Crystal, Space group, Functional, V/N [Å³ per atom]
tetragonal InNiY₂, P4/mmm, r²SCAN, 22.8
Mg4Sb2O, I4/mmm, r²SCAN, 19.2
rhombohedral Zr₄Hf₃MgN₈, R3̄m, r²SCAN, 11.7
RbCeTeCl2, Cmcm, r2SCAN+rVV10, 35.5
NbRhAu, I4mm, r²SCAN, 16.4
NaFe2Cl6, C2, r2SCAN+U+rVV10, 25.9
RbBa2OsO5, Immm, r²SCAN, 17.1
Cs2HgCl2F2, I4/mmm, r2SCAN+rVV10, 26.7